Q: What does r²SCAN give for Sr<sub>3</sub>(BO<sub>3</sub>)P (11-24) (P6<sub>3</sub>/mmc) (top layer O, then Sr)?
A: The bulk CBM minus lowest unoccupied surface-state energy is 1.18 eV and the mean in-plane tensile surface stress is -0.2 N/m.

Q: What does r2SCAN with HSE06 band edges give for barium-site potassium (KBa) in pseudowollastonite-type barium germanate (site 4c at 0.25 0.25 0, in the growth that favours it most) (remark: further charges may be stable)?
A: The formation energy ΔE<sub>f</sub> with the Fermi level at the center of the bandgap is 0.58 eV.